{"compound": "K2PdF4", "space_group": "C2/m", "method": "r2SCAN", "calculated Kane energy E_P of the lowest direct interband transition [eV]": 0.00}
{"compound": "Cu2S4SnZn", "space_group": "I-4, tetragonal", "method": "r2SCAN", "calculated Kane energy E_P of the lowest direct interband transition [eV]": 1.16}
{"compound": "I10NiY6", "space_group": "P-1, triclinic", "method": "r²SCAN+rVV10", "calculated Kane energy E_P of the lowest direct interband transition [eV]": 0.28}
{"compound": "GeSSrTe", "space_group": "Pmn21, orthorhombic", "method": "r2SCAN", "calculated Kane energy E_P of the lowest direct interband transition [eV]": 3.66}
{"compound": "NbOCl2", "space_group": "C2", "system": "gap: HSE06, wavelength: 468, thickness: 500", "method": "r²SCAN+rVV10", "calculated Kane energy E_P of the lowest direct interband transition [eV]": 0.00}
{"compound": "F4OSnTi", "space_group": "P4, tetragonal", "method": "r2SCAN", "calculated Kane energy E_P of the lowest direct interband transition [eV]": 0.05}
{"compound": "Ga2InSe3", "space_group": "Cm, monoclinic", "method": "r²SCAN+rVV10", "calculated Kane energy E_P of the lowest direct interband transition [eV]": 2.79}
{"compound": "RbKSe2", "space_group": "P-62m", "system": "gap: HSE06, wavelength: 480, thickness: 500", "method": "r²SCAN+rVV10", "calculated Kane energy E_P of the lowest direct interband transition [eV]": 0.12}